We ran r²SCAN on Os4Y5Ca7O24 (P1, no. 1) and found that its density is 6.06 g/cm³, its energy above competing phases is 33 meV/atom, its cohesive energy is 6.17 eV/atom and its states at Fermi level is 0.12 per eV per atom.
When the (112) NbTi2B4 surface (Imm2, no. 44) is calculated with r²SCAN, the surface energy is 3.1 J/m².
We ran the study of adsorption in HSE06+D4 (starting from r2SCAN's structures) on the (100) CuNaSe surface (Pnma, no. 62) and found that its adsorption energy of CO by HSE06+D4 is -0.33 eV.
We ran r²SCAN on BaLaInSiO6 (F-43m) and found that its density is 7.00 g/cm³, its energy above competing phases is 190 meV/atom and its cohesive energy is 5.87 eV/atom.